First-principles data

optB88-vdW run on ScZrTi2P2 (I4mm) finished: volume per atom = 17 Å³/atom
PET-OMAD-S (machine-learned potential) run on orthorhombic IrB2 (Pmmn) finished: shear modulus (VRH average) = 104.2 GPa, modulus of elasticity (Hill average) = 279.5 GPa, νH = 0.340, longitudinal wave velocity of the polycrystalline aggregate = 5.832 km/s, vt (polycrystal) = 2.869 km/s, ΘD (elastic) = 455.3 K
G0W0+BSE run on monoclinic NaHBrI (Pm) finished: lowest direct exciton binding energy = 0.637 eV, lowest bright exciton energy = 5.501 eV, n_BSE(589 nm) = 1.828
DFT (PBEsol) run on tetragonal Zn4Si (I4/m) finished: density ρ = 6.688 g/cm³, average distance from each atom to its closest neighbor = 2.718 Å, lattice parameter along the a axis = 6.127 Å, cell length c = 3.831 Å, mean distance between the zinc site and the 12 closest atoms = 2.729 Å